Calculated properties

Crystal; Space group; Case; Functional; Remark; Result
thermal ALD of Ru on Ru(10-11) from Ru(C2H5)Cp(CO)2, then O2; -; doses: 10 Pa for 2 s then 100 Pa for 10 s, with 5 s purges; a mean-field microkinetic model on rev-vdW-DF2 (worse than guessing on published processes); "this model missed its lab check; the model has no sink for the precursor's carbon, so any that stays limits growth; saturation is unsure, as dense layers rebuild the surface; no growth of Ru, with solid RuO2 favoured; that may be false, as this functional puts deposition too far uphill"; net Ru growth per cycle at 100 °C 0.00 atoms/nm²
a-InGaZnO₄ (6.9 OH/nm²); -; band of the antisymmetric Ga-C stretch of CH3 bonded to Ga (one mode per cell) at the reacting site before the step O-GaMe2* + H2O → O-GaMe(OH)* + CH4 (earlier: GaMe3 binds at O-H and loses Me as CH4), 1.2 nm² cell; rev-vdW-DF2; "not checked against measurements; one small patch, and a learned potential made the glass"; I_IR per cell (E ⊥ surface) 1.3 km/mol
Si(100)-2×1 fully covered by Br-Si-Si-Br dimers; -; one impact of a neutral 25 eV Xe atom, incident along the normal, aimed at a point 0.1 Å from the highest Si atom, on a line that passes 0.77 Å from Br 2.1 Å above the top and 0.10 Å from Si at the top, slab at 0 K; r2SCAN molecular dynamics; one trajectory, not a mean; "total kinetic energy of the atoms remaining at the end of the 699 fs trajectory 3.58 eV; increase in potential energy at the end of the 699 fs run 9.78 eV; energy extracted by the damping forces emulating the rest of the solid over the whole 699 fs run 9.87 eV"
amorphous In2O3; -; "O atom (bonded to 4 In; 3.68 Å from the defect) at interstitial H (charge +1; as a hydroxyl; nearest metals In at 2.4 Å, In at 2.6 Å, In at 2.7 Å, In at 2.9 Å and In at 3.0 Å)"; HSE06 on r2SCAN geometries; "such values missed their lab check; a learned potential made the glass"; ¹⁷O quadrupole coupling constant (C_Q) -3.55 MHz
reaction in water of the OH⁻ anion with the silicon nitride model compound Si(NH₂)₃-NH₂ to break the Si–N bond; -; 2 further explicit waters, etchant at 1 mol/L, associative path; LC-ωPBE-D3(BJ)/SMD//B3LYP-D4; "this method missed its lab check; the change with temperature is unreliable; ωB97M-V's Si-N barriers are far below those from measured etch rates"; log10 of the reaction rate per bond in 1/s from the Eyring equation at 80 °C with 1 M etchant -0.3
hydroxylated monoclinic ZrO2(-111), with 4.5 bridging OH per nm²; -; C atom (bonded to 2 H and 2 C) of intact adsorbed Si(nPr)Cl3, coverage 0.75 per nm²; r2SCAN ΔSCF on r2SCAN+rVV10 geometries; "not checked against measurements; partly dissociated, with a bond stretched by over 18%; at best metastable, as a reacted form is lower; a bond of the surface opens"; "core-level C 1s binding-energy shift (relative to C bonded to 2 H and 2 C in gaseous Si(nPr)Cl3) -1.81 eV; initial-state part of the C 1s shift (relative to C bonded to 2 H and 2 C in gaseous Si(nPr)Cl3) -0.85 eV; final-state (screening) part of the C 1s shift (relative to C bonded to 2 H and 2 C in gaseous Si(nPr)Cl3) -0.96 eV"
ruthenium monosilicide (RuSi); Pm3̄m; in biaxial tension in (110), equal strains in the plane, free along its normal; DFT-r2SCAN; run without spin, though a magnetic state lies lower at the highest stress; "average in-plane true stress at 0.8% biaxial strain 3.20 GPa; average in-plane true stress at 2% biaxial strain 7.79 GPa; average in-plane true stress at 4% biaxial strain 14.4 GPa"
non-crystalline In-Ga oxide of metal composition In:Ga = 3:1; -; "In atom (with a share of the trapped electrons; neighbours O at 2.03, 2.17 and 2.18 Å; nearest metal In at 3.10 Å; 1.5 Å from the defect) at an O vacancy (charge 0; the missing O was bonded to 4 In; nearest metals In at 1.5 Å, In at 2.2 Å, In at 2.2 Å, In at 2.5 Å and In at 3.7 Å)"; LAK ΔSCF on r2SCAN geometries; "not checked against measurements; a learned potential made the glass"; indium 3d core-level binding energy minus its mean value in the film without defects 0.00 eV
NH₃* → NH₂* + H* on Mo(321) precovered with 7.2 Br/nm²; -; 1.11 nm² cell; harmonic transition-state theory on r2SCAN+rVV10//rev-vdW-DF2; the same calculation in rev-vdW-DF2 missed its lab check on clean surfaces' barriers; "log10 of the rate constant of the forward reaction in s⁻¹ at 200 °C 4.7; log10 of the rate constant of the forward reaction in s⁻¹ at 300 °C 6.1; log10 of the rate constant of the forward reaction in s⁻¹ at 400 °C 7.1; log10(k_rev/s⁻¹) at 300 °C, per site at unit coverages -2.9"
cubic boron arsenide; F4̄3m; interstitial Au atom; DFT-HSE06; -; "shortest Au–B separation, defect charge +1 2.04 Å; shortest Au–B separation, defect charge 0 2.05 Å; shortest Au–B separation, defect charge -1 1.98 Å"
amorphous Ga-Zn oxide (Ga:Zn = 2:1); -; "Ga atom (with a share of the trapped electrons; neighbours O at 1.89, 1.89 and 1.94 Å; nearest metal Ga at 2.43 Å; 1.22 Å from the defect) at an O vacancy holding one H (charge -1; as H on metal; the missing O was bonded to 3 Ga; nearest metals Ga at 1.2 Å, Ga at 1.8 Å, Ga at 2.8 Å, Ga at 2.9 Å and Zn at 3.5 Å)"; HSE06 on r2SCAN geometries; "such values missed their lab check; a learned potential made the glass; metals trap two of the electrons"; "⁷¹Ga QCC (C_Q) 17.5 MHz; η_Q 0.72"
(1̄11) surface of monoclinic HfO₂, hydroxylated with 2.3 terminal and 2.3 bridging OH per nm²; -; "reaction O-H* + O-GaMe2* → (O)2GaMe* + CH4 (later ligand exchange; following O-H* + GaMe3 → O-GaMe2* + CH4; the grafted Ga is bonded to one O and one OH of the surface), 1.31 nm² cell"; r2SCAN+rVV10; not checked against measurements; "reaction energy ΔE with the products at infinite separation 0.65 eV; reaction energy with the products still adsorbed 0.37 eV; energy required to desorb the gaseous product 0.28 eV"